Simulation summary

The (Hf(Al) + Hf(Al)) complex in α-aluminum oxide (space group R3̄c) (charge +1, spin 1/2, about D3 symmetry, nucleus: Al with 6 O at 1.84 to 1.97 Å, 3.27 Å from the atom with the most spin, mean of 6 alike) was studied in HSE06 hybrid DFT (remark: the isotropic part lacks core polarization), where its ²⁷Al isotropic hyperfine coupling constant equals 0.67 MHz and its axial part b of the aluminum-27 hyperfine interaction (A∥ = A_iso + 2b) equals 0.30 MHz. The (Ga(Al) + Ti(Al)) complex in 2H-aluminum nitride (charge 0, spin 1/2, about C1 symmetry, nucleus: Al with 4 N at 1.87 to 1.90 Å, 3.15 Å from the atom with the most spin) was studied in PBEsol on HSE06 geometries (remark: the isotropic part lacks core polarization), where its ²⁷Al isotropic hyperfine coupling constant equals 16.0 MHz and its axial part b of the aluminum-27 hyperfine interaction (A∥ = A_iso + 2b) equals 1.25 MHz.